Simulation summary

- diamond cubic Si, (110) slab, 7.7 Å film, hydrogen-capped: DFT-LDA electron affinity 3.75 eV